Computed values

GGA-PBE run on Ti2CdPb in Pmmm, +1.5% biaxial strain in the (001) plane finished: N(E) within ~0.2 eV of EF = 0.884 states/eV per atom, average Fermi velocity = 3.057 10⁵ m/s, energy relative to the unstrained structure = 4.561 meV per atom, mean in-plane stress (negative in compression) = 2.423 GPa
rev-vdW-DF2 run on Mo4STe7 in P3m1, biaxially strained by +1.2% in the (0001) plane finished: calculated band gap Eg = 0.00 eV
GFN1-xTB (tight binding) run on Ge5Si in P3m1, biaxially strained by +0.75% in the (11-20) plane finished: energy relative to the unstrained structure = 1.145 meV per atom, mean in-plane stress (negative in compression) = 0.987 GPa
GGA-PBEsol run on CoPtNi3Al3 in Pm, +4.5% shear strain between [001] and [010] finished: mean nearest-neighbour distance = 2.415 Å, min. Pt–1NN distance = 2.549 Å, distance from platinum to the furthest atom in its first coordination sphere = 2.770 Å
r²SCAN run on α-Fe2O3 in R-3c, spins alternating (10-10) planes finished: magnetization M = 0.00 Bohr magnetons per atom [expt.: Fe2O3 (α (hematite), R-3c): saturation moment per atom = 0.002 μB (in a saturating field, along perpendicular to [111], weak ferromagnetic moment of canted antiferromagnet)]
r²SCAN run on HfZr3S8 in I-42m finished: calculated smallest valence-to-conduction band gap at the same k-point = 1.480 eV
GGA-PBEsol run on InGa5Al2N8 in I-4m2, +1% biaxial strain in the (001) plane, other dimensions held finished: electron effective mass m* = 0.17 m_0
PBE+D3(BJ) run on SnNCl in P3m1 finished: V/N = 18.5 Å³/atom
SCAN run on ZnGaAlO4 in R3m finished: calculated band gap Eg = 2.41 eV
HSE run on BaGeCO in P3m1, on the lattice of PbGeCO finished: calculated band gap Eg = 0.73 eV
PET-OMat-S (machine-learned potential) run on rock-salt lanthanum phosphide, biaxially strained by +1.2% in the (001) plane finished: lowest optical phonon frequency at Γ (imaginary shown as negative) = 122.3 cm-1
PET-OMAD-S (machine-learned potential) run on ZrSi5C6 in R3 finished: second-order elastic constant C44 = 122.0 GPa, Voigt-Reuss-Hill Poisson ratio ν_VRH = 0.245, isotropic aggregate VP = 9.671 km s⁻¹, transverse sound velocity vt of the polycrystalline aggregate = 5.619 km s⁻¹, Debye temperature from elastic constants = 829.9 K